Computed values

La2CuTiO6 (space group P21/c, No. 14) / DFT (r2SCAN) / mean atomic volume 12.3 Å3/atom
ScTc2O8Cl (space group P-3m1) / r²SCAN + spin-orbit coupling / spin-orbit-induced spin splitting in the valence band 0.00 meV / valence-band spin-splitting coefficient α 0.00 eV Å / spin-orbit-induced spin splitting in the conduction band 0.00 meV / coefficient α of the linear-in-k spin splitting in the conduction band 0.00 eV Å
CaY12Co6 (space group Im-3) / DFT (r2SCAN) / saturation magnetic polarisation J_s 0.031 T / spin polarization at the Fermi level -8 %
YFe7Co5 (space group Imm2, No. 44) / DFT (r2SCAN) / Y-site V_zz 0.08 ×10²¹ V/m² / (V_xx − V_yy)/V_zz at the Y site 0.61